DFT results

formula; system; method; remark; electron affinity (EA) [eV]
Hf1 Pt1 Se2 Te2; 2D form, isotropic in-plane strain of +1.5%; HSE06@PBE; doubtful; 4.46